DFT results

| Crystal | Space group | Case | Method | Result |
|---|---|---|---|---|
| HP3-silicon disulfide | - | (100) in-plane biaxial strain of -1.6% | PBEsol | theoretical smallest direct gap 2.861 eV |
| Mg3HgS3Te | Pmm2 | - | HSE06 | theoretical smallest direct gap 1.716 eV |
| Ba2SeH2 | I4/mmm | +1% biaxial strain in the (100) plane, other dimensions held | HSE06 | theoretical smallest direct gap 2.905 eV; energy relative to the unstrained cell 1.366 meV/atom; mean in-plane stress, positive in tension 0.877 GPa |
| S2 Se4 Sn2 Ti1 | P3m1 | - | HISS | theoretical smallest direct gap 1.378 eV |
| Al1 B3 Ga1 N5 | R3m | under an applied pressure of 5 GPa | DD-r2SCANH+SOC | theoretical smallest direct gap 5.599 eV |
| hexagonal tungsten disilicide | - | (10-10) in-plane biaxial strain of +1% | HSE06 | theoretical smallest direct gap 1.038 eV |
| CsNaHgSe2 | I-4m2 | on the lattice of CsNaHgTe2 | vdW-DF-C09 | theoretical smallest direct gap 0.635 eV |
| Al1 As1 Ga1 In2 P3 | Cm | (010) in-plane biaxial strain of +1% | DD-r2SCANH | theoretical smallest direct gap 1.772 eV |
| Ca1 N2 Ti1 | P4/nmm | lattice parameters set to CaHfN2 values | HSE06 | theoretical smallest direct gap 2.064 eV |
| cadmium germanium nitride | I-42d | (001) in-plane biaxial strain of +0.8% | HSE06 | theoretical smallest direct gap 1.999 eV |
| Sn2GeSSe5 | P3m1 | - | MS0 | theoretical smallest direct gap 0.670 eV |
| Al1 As1 P1 Sc1 | Cm | - | GW (G0W0 from r2SCAN) | theoretical smallest direct gap 2.237 eV |
| S1 Te4 Zn5 | I-4 | - | HSE06 | theoretical smallest direct gap 2.229 eV; hole mass (harmonic mean over directions) 0.276 m_e; shear modulus (Hill average) 25.95 GPa; Young's modulus (Hill average) 66.71 GPa; elastic constant C11 80.90 GPa; elastic constant C12 34.02 GPa |
| Ba1 Mg1 Se4 Ti1 | P4/nbm | - | HLE16 | theoretical smallest direct gap 2.109 eV |
| As1 Co1 O4 | C2/m | +2.4% biaxial strain in (100), no Poisson relaxation | HSE06+D3(BJ) | theoretical smallest direct gap 4.299 eV; energy relative to the unstrained cell 20.16 meV/atom; mean in-plane stress, positive in tension 12.69 GPa |
| Ag1 Li1 Se1 | Cmme | - | HSE06 | theoretical smallest direct gap 3.223 eV |